Crystal; Symmetry; Theory; Result
Na5EuTaP4; No. 9; DFT-r2SCAN; "quadrupole coupling size (Ta) 574 MHz; highest NQR line (Ta) 122 MHz"
CrPt9Sb2; No. 123; DFT-r2SCAN; volume 16 Å³ per atom
YAgMgTe3; No. 11; r²SCAN+rVV10; "mean Bader basin volume (Ag) 20.0 Å³; mean Bader basin volume (Y) 16.8 Å³; mean Bader basin volume (Mg) 6.8 Å³; mean Bader basin volume (Te) 39.7 Å³"
MgHf2Ir2; No. 127; DFT-r2SCAN; "colour CIELAB (L*) 72; colour CIELAB (a*) 1; colour CIELAB (b*) -3; colour CIELAB (C*) 3"